Calculated properties

Task: estimate the HSE06 on r2SCAN geometries result for Pd interstitial in hydrogenated amorphous silicon carbonitride (a-SiCN:H, 39 at.% H) (charge +1, Fermi level at mid-gap, mean over cells' lowest sites) (remark: not checked against measurements; the glass is a bond-switching model).
Answer: solution energy referenced to the isolated Pd atom -0.81 eV

Q: What does DD-PBE0 on HSE06 geometries give for interstitial Au in 4H-SiC [P63mc] (4H polytype, charge +2, spin 1/2, about Cs symmetry, nucleus: Si with 4 C at 1.83 to 1.90 Å, 1.83 Å from the atom with the most spin) (remark: the isotropic part lacks core polarization)?
A: The ²⁹Si Fermi contact term is 19.2 MHz and the silicon-29 dipolar hyperfine coupling constant (A∥ − A_iso)/2 is 0.13 MHz.

Q: What does RPBE//r2SCAN+rVV10 give for the reaction Al* + 3 F* + CH3SH(g) → Al vacancy + AlF2(SCH3)(g) + HF(g) at a top Al atom (originally bonded to 3 F and 3 O) on fluorinated α-Al2O3(0001), with 10.2 F per nm² (in a rebuilt form of the surface, 1.37 nm² cell) (remark: r2SCAN+rVV10 missed its lab check on which materials etch; the surface has many rebuilt forms, and lower ones may exist)?
A: The overall reaction energy, normalized per atom removed is 3.45 eV.

Q: What does LAK on r2SCAN geometries give for an O atom (neighbours Ga at 1.92 Å (which has 4 O), In at 2.10 Å (6 O), In at 2.13 Å (5 O); 2.61 Å from the defect) at interstitial H (charge -1; as H on metal; nearest metals Ga at 1.6 Å, In at 2.9 Å, In at 3.1 Å, Zn at 3.2 Å and In at 3.3 Å) in amorphous In-Ga-Zn-O (In:Ga:Zn = 10:1:1) (remark: such values missed their lab check; a learned potential made the glass; the structure isn't a minimum in HSE06; usually not the lowest form at this charge)?
A: The C_Q(¹⁷O) is 5.15 MHz and the asymmetry parameter η of the electric field gradient tensor is 0.09.

Task: estimate the BEEF-vdW on rev-vdW-DF2 geometries result for an ordered monolayer of the carboxylic acid C13H26O2 (R-COOH → RCOO* + H*, R = dodecyl, H* on a surface anion) on pristine (0001) surface of hexagonal La2O3 (remark: this kind of calculation missed its lab check; at one density or more, includes a rearrangement of the surface).
Answer: packing density with the lowest energy per molecule among 2.99, 3.74 and 4.99 2.99 molecules/nm²

Task: estimate the HSE06 on r2SCAN geometries result for an O atom (bonded to 1 Ga and 3 Zn; 3.89 Å from the defect) at an O vacancy (charge +2; the missing O was bonded to 1 Ga and 3 Zn; nearest metals Zn at 2.5 Å, Zn at 2.7 Å, Zn at 2.8 Å, Zn at 2.9 Å and Ga at 3.0 Å) in a-Ga-Zn-O (cation ratio Ga:Zn = 1:2) (remark: such values missed their lab check; a learned potential made the glass; includes a lasting rearrangement of the glass).
Answer: C_Q(¹⁷O) -3.67 MHz

Task: estimate the r2SCAN on HSE06 geometries result for substitutional W on the Hf site next to an O-site vacancy in monoclinic HfO2 [P21/c] (charge 0, spin 1, on the O site with 4 Hf at a mean 2.20 Å, about C1 symmetry, nucleus: O with 1 W at 2.16 Å and 3 Hf at 2.17 to 2.20 Å, 2.16 Å from the atom with the most spin) (remark: in a test radical the isotropic part was over 25% off the all-electron value).
Answer: ¹⁷O A_iso -1.74 MHz and anisotropic ¹⁷O hyperfine coupling constant b (A∥ = a + 2b) 2.16 MHz

Task: estimate the rev-vdW-DF2 result for the reaction Rh(acac)(cod)* → Rh(CH3C(O)CHC(CH2)O)(cod)* + H* on Rh(111) precovered with 23.5 B per nm² (1.57 nm² cell, acac: acetylacetonate, cod: 1,5-cyclooctadiene) (remark: this method missed its lab check on clean surfaces' barriers; the layer has a lower arrangement that the search missed; the surface itself rearranges; the search may have missed a lower arrangement of the layer; it binds differently on the clean surface).
Answer: ETS(covered) − ETS(clean), both relative to the gas phase 0.80 eV

Task: estimate the harmonic transition-state theory on r2SCAN+rVV10//rev-vdW-DF2 result for bond cleavage in adsorbed SiHF2 yielding SiF2* + H* on the Mo/Si termination of tetragonal MoSi2(110) (remark: the same calculation in rev-vdW-DF2 missed its lab check on barriers; the saddle has no imaginary mode on a rigid slab; the saddle is mainly another motion than the bond's breaking).
Answer: log10 of the forward rate constant in s⁻¹ at 200 °C 10.5, log10 of the forward rate constant in s⁻¹ at 300 °C 11.0, log10 of the forward rate constant in s⁻¹ at 400 °C 11.3 and 300 °C reverse rate constant per site at unit coverages, log10(k/s⁻¹) 10.7

Task: estimate the LC-ωPBE-D3(BJ)/SMD//B3LYP-D4 result for the aqueous cleavage of the Si-O bond of SiH2(SiH3)-OH (a cluster model of silicon) by OH⁻ (3 further explicit waters, etchant at 1 mol/L, associative path) (remark: this method missed its lab check).
Answer: free energy of activation ΔG_act (25 °C, max. rise from reactants or any prior minimum) 51.7 kJ mol⁻¹ and log10 of the Eyring rate constant per bond (s⁻¹) at 25 °C and 1 M etchant 3.7

Task: estimate the rev-vdW-DF2 result for an ordered monolayer of the phosphonic acid C12H11O3P (R-PO(OH)2 → RPO3H* + H*, R = biphenyl-4-yl, H* on a surface anion) on uncoated rutile-phase TiO2(110) (2.61 molecules per nm², 1 per cell) (remark: not checked against measurements; sensitive to the slab's thickness).
Answer: monolayer formation energy per molecule from the uncoated substrate and the vapor (negative values favorable) -3.12 eV and area-normalised energy of reaction between the uncoated substrate and the vapour (negative when exothermic) -8.2 eV/nm²

Q: What does r2SCAN meta-GGA give for Hf0.5Zr0.5O2:(Ge,Ce) in the polar Pca2₁ phase, on 3.12% and 3.12% of cation sites respectively (stress-free, one quasi-random Hf15Zr15GeCeO64 cell, lowest unconstrained path found for polarization reversal in 32 formula units) (remark: not checked against measurements)?
A: The ΔEsw (switching barrier) is 27.6 meV per formula unit.

Task: estimate the HSE06 hybrid DFT result for Mg on Si's site next to interstitial Cu in alpha-quartz SiO2 [P3221] (charge +2, spin 3/2, about C1 symmetry, nucleus: O with 2 Si at 1.60 to 1.63 Å, 5.28 Å from the atom with the most spin).
Answer: ¹⁷O A_iso -3.86 MHz, anisotropic ¹⁷O hyperfine coupling constant b (A∥ = a + 2b) -5.35 MHz, CQ(¹⁷O) -4.55 MHz, ηQ 0.28, atomic spin population (Voronoi partitioning) 0.085 electrons and PAW-sphere s spin population of the atom 0.002 electrons

Task: estimate the r2SCAN with HSE06 band edges result for substitutional Ca on the Al site in Al2MgO4 spinel [Fd-3m] (remark: a further charge may be stable; this method missed its lab check).
Answer: maximum stable charge state 0.00 e and lowest value of q among the stable charge states -1 e

Task: estimate the r2SCAN meta-GGA result for an In atom (neighbours O at 2.01, 2.11, 2.16, 2.17 and 2.22 Å; nearest metal Ga at 2.93 Å; 5.87 Å from the defect) at an O vacancy holding one H (charge 0; as H on metal; the missing O was bonded to 1 In, 1 Ga and 1 Zn; nearest metals Ga at 1.7 Å, Zn at 2.2 Å, In at 2.3 Å, Ga at 2.8 Å and Ga at 3.3 Å) in amorphous InGaZnO4 of low density (5.53 g/cm³) (remark: not checked against measurements; a learned potential made the glass; it may ionize in a larger cell; this method's Ga and In couplings were 30 to 70% too small in two measured radicals; the isotropic part lacks core polarization; this form is never the stable one in HSE06).
Answer: isotropic part of the ¹¹⁵In hyperfine tensor 221 MHz, principal hyperfine parameter Aii of ¹¹⁵In (smallest in magnitude) 218 MHz, principal ¹¹⁵In hyperfine coupling constant of intermediate magnitude 218 MHz and largest-magnitude eigenvalue of the In-115 hyperfine matrix 226 MHz

Q: What does DD-PBE0 on HSE06 geometries give for Ge on Al's site next to Mg on Al's site in wurtzite AlN [P63mc] (charge +1, spin 1/2, about Cs symmetry)?
A: The total spin-up minus spin-down population of the Al atoms is -0.01 electrons, the total spin-up minus spin-down population of the Ge atoms is 0.00 electrons, the total spin-up minus spin-down population of the Mg atoms is 0.03 electrons and the total spin-up minus spin-down population of the N atoms is 0.98 electrons.

Task: estimate the RPBE result for substitutional N on the S site next to substitutional W on the Mo site in 2H-MoS2 (2H polytype, at the measured lattice, charge -1, Cs symmetry, local vibrational mode: the 2nd highest of 4).
Answer: harmonic wavenumber 549 cm^-1

Q: What does r2SCAN meta-GGA give for substitutional Al on the Hf site next to substitutional Ta on the Hf site in ZrHfO4 [Pc] (polar orthorhombic phase, Hf and Zr in alternate (001) planes, charge 0) (remark: such values missed their lab check)?
A: The initial-state O 1s core-level binding energy shift relative to the pristine crystal for an atom 2.9 Å from the defect center is 0.27 eV, the initial-state O 1s core-level binding energy shift relative to the pristine crystal for an atom 3.0 Å from the defect center is 0.30 eV, the initial-state O 1s core-level binding energy shift relative to the pristine crystal for an atom 3.2 Å from the defect center is -0.20 eV, the initial-state O 1s core-level binding energy shift relative to the pristine crystal for an atom 3.3 Å from the defect center is -0.02 eV, the initial-state O 1s core-level binding energy shift relative to the pristine crystal for an atom 3.5 Å from the defect center is 0.04 eV and the initial-state O 1s core-level binding-energy shift relative to the perfect crystal (single atom 3.7 Å from the defect center, lower value of the 2 inequivalent sites at that distance) is -0.21 eV.

Q: What does r2SCAN ΔSCF give for an O atom (of a hydroxyl; neighbours Ga at 1.92 Å (which has 4 O), In at 2.15 Å (6 O); H at 0.989 Å; 0.99 Å from the defect) at an O vacancy holding two H (charge +2; as one H on metal and a hydroxyl; the missing O was bonded to 1 In, 1 Ga and 1 Zn; nearest metals Ga at 1.7 Å, In at 2.3 Å, Zn at 2.4 Å, In at 3.3 Å and Zn at 3.4 Å) in amorphous In-Ga-Zn-O (In:Ga:Zn = 2:1:2) (remark: a learned potential made the glass; without the cell's charged background, about 0.2 eV higher per unit of positive charge)?
A: The ΔBE(O 1s) relative to the O mean in the defect-free film is 1.67 eV.

Q: What does r2SCAN+rVV10 give for a lone W adatom on the Cr-alloyed Cu(100) surface, with Cr in 25% of top-layer sites (remark: not checked against measurements; the adatom is metastable, as it's lower once it enters or rearranges the surface; functionals disagree on its spin; the added element's arrangement is assumed)?
A: The Ea (exchange mechanism, adatom with surface atom) is 0.561 eV.

Q: What does rev-vdW-DF2 give for the band of the bend of CH bonded to two C (the 5th highest in wavenumber of 6 such; 3 modes per cell) at the reacting site after the step RuCp2 → Ru(C5H5)* + C5H5* on uncovered (111) face of aluminum (1.1 nm² cell) (remark: not checked against measurements; the product may have lower forms)?
A: The per-cell infrared absorption intensity for light polarized normal to the surface is 0.2 km/mol.

Q: What does r2SCAN+rVV10 give for sphalerite-structure Al0.75Sc0.25N:(Mg,Zr) with 4.17 at.% Mg and 4.17 at.% Zr relative to all cations (stress-free, one quasi-random Al32Sc12Zr2Mg2N48 cell)?
A: The mean qB(Al) is 2.48 e, the mean qB(Sc) is 1.86 e, the mean qB(Mg) is 1.69 e, the mean qB(Zr) is 2.27 e and the mean qB(N) is -2.29 e.

Task: estimate the rev-vdW-DF2 result for an ordered monolayer of the phosphonic acid C12H27O3P (R-PO(OH)2 → RPO3* + H2, R = dodecyl) on clean Ag(111) single-crystal surface (3.97 molecules per nm², 2 per cell).
Answer: number of gauche defects in the tails 0 per cell, average number of bonds to the surface 4.5 per molecule and bond length ⟨r(O_mol–Ag_surf)⟩ 2.29 Å

Task: estimate the RPBE//r2SCAN+rVV10 result for the removal of one surface atom as CH2(g) on diamond(111), with one H on each top C atom, after adsorbing 13.7 H per nm² (0.88 nm² cell) (remark: not checked against measurements; a rebuilt layer, which a real surface needn't reach; an upper bound).
Answer: ΔE_rem (minimum over sites found, any ligands supplied by the surface) 6.23 eV

Task: estimate the ωB97M-V without VV10//ωB97X-D3(BJ) result for gaseous V(NtBu)F3 (name: (tert-butylimido)trifluorovanadium).
Answer: permanent dipole moment (PDM) 4.14 D

Q: What does r2SCAN meta-GGA give for the 11 O atoms (those within 4 Å of the defect) at an O vacancy (charge +2; the missing O was bonded to 1 In and 3 Zn; nearest metals Zn at 2.2 Å, Zn at 2.2 Å, In at 2.6 Å, Zn at 2.6 Å and Zn at 3.5 Å) in a-In-Zn-O (cation ratio In:Zn = 1:3) (remark: not checked against measurements; a learned potential made the glass; without the cell's charged background, about 0.2 eV higher per unit of positive charge)?
A: The mean O 1s binding energy shift in the initial-state approximation, relative to the same atoms without the defect is 0.26 eV.

Task: estimate the r2SCAN on HSE06 geometries result for substitutional Cl on the O site next to a F interstitial defect in baddeleyite (ZrO2) (charge +1, spin 1/2, on the O site with 3 Zr at a mean 2.09 Å, about C1 symmetry, nucleus: O with 3 Zr at 2.05 to 2.16 Å, 4.6 Å from the atom with the most spin) (remark: this charge is never the stable one).
Answer: CQ(¹⁷O) -0.79 MHz and atomic spin population (Voronoi partitioning) 0.051 electrons

Task: estimate the HSE06 hybrid DFT result for substitutional F on the O site next to a N-on-O antisite defect in sinoite (Si2N2O) (charge +1, spin 1/2, about Cs symmetry, nucleus: Si with 1 O at 1.62 Å and 3 N at 1.71 to 1.74 Å, 4.18 Å from the atom with the most spin, mean of 2 alike) (remark: the isotropic part lacks core polarization).
Answer: ²⁹Si HFC Axx (principal value of smallest magnitude) -2.81 MHz, median-magnitude eigenvalue of A(²⁹Si) -2.99 MHz and ²⁹Si HF tensor principal value Aii (largest in magnitude) -4.50 MHz

Task: estimate the DFT-LDA result for HfO2:(La,Nb) in the polar Pca2₁ phase, on 6.25% and 6.25% of cation sites respectively ((001) film at 0% biaxial strain, one quasi-random Hf28La2Nb2O64 cell, uniform polarization reversal through the tetragonal structure) (remark: the same calculation in r2SCAN+rVV10 missed its lab check; real films switch at far lower fields).
Answer: forward-switching intrinsic Ec, from the steepest gradient of the energy–polarization path 12.5 MV/cm and intrinsic switching field from the maximum slope of the energy path, backward 13.8 MV/cm

Q: What does r2SCAN+rVV10 give for sphalerite-structure ZnO:(Li,In) with 25 at.% Li and 25 at.% In relative to all cations (stress-free, one quasi-random Zn24Li12In12O48 cell)?
A: The effective coordination number of Zn is 3.9, the mean Zn bond length is 1.964 Å, the effective coordination number of In is 3.9, the mean In bond length is 2.060 Å, the effective coordination number of Li is 3.8 and the mean Li bond length is 1.961 Å.

Task: estimate the r2SCAN ΔSCF result for substitutional F on the O site next to substitutional In on the Ga site in beta-Ga2O3 [C2/m] (charge +1, on the Ga site with 6 O at 1.94 to 2.07 Å and the O site with 3 Ga at 1.84 to 1.94 Å, atom: Ga with 3 O at 1.80 to 1.81 Å and 1 F at 1.93 Å, 1.9 Å from the defect) (remark: such values missed their lab check, which had only other elements).
Answer: Ga 2p binding energy shift with respect to the corresponding site in the pristine bulk 1.06 eV, Ga 2p BE shift referenced to the mean over Ga sites in the pristine host 1.10 eV, initial-state contribution to the Ga 2p core-level shift relative to the same site in the perfect crystal 0.98 eV and ΔEB(Ga 2p) due to final-state effects (vs. the same site in the pristine host) 0.08 eV

Task: estimate the r2SCAN meta-GGA result for NiSi [Pnma] (MnP-type structure, axes b < a < c, in hydrostatic tension) (remark: past the first instability in r2SCAN).
Answer: min. phonon freq. (8% avg. linear strain, small-supercell q-points, excl. Γ acoustic modes, imaginary if < 0) 1.79 THz and min. phonon freq. (10% avg. linear strain, small-supercell q-points, excl. Γ acoustic modes, imaginary if < 0) -1.05 THz